Calculated properties

We ran r²SCAN on N on O's site in amorphous InGaZnO4 of low density (5.24 g/cm³) (at an O site originally bonded to Zn at 1.99 Å, Zn at 2.00 Å, In at 2.05 Å, In at 2.16 Å) (remark: a learned potential made the glass; not checked against measurements, and a related check on crystals missed; a single hole may be bound too weakly; one site in one model) and found that its effective electron–electron correlation energy U is 0.36 eV.
When a Si dangling bond (backed by two Si and one Ge, a model of the Pb1 centre) near the interface of SiO2 on Si0.5Ge0.5(001) strained to Si (1.0 Å into the Si0.5Ge0.5 from interface 1) is calculated with TASK (remark: one site in one model; the same calculation in HSE06 failed its lab check on Si and SiC), the effective U for charge state 0 is 1.01 eV.